hafnium zirconium carbide (HfZr₃C₄) [No. 221]
functional: rev-vdW-DF2
remark: doubtful: it includes the strain energy of another functional's geometry
mixing energy relative to ZrC and HfC in the Fm-3m structure: 5.169 meV per atom